Calculated properties

NiV2O3F3 (Pc, #7) by PBE+U => net magnetization 0.56 Bohr magnetons per atom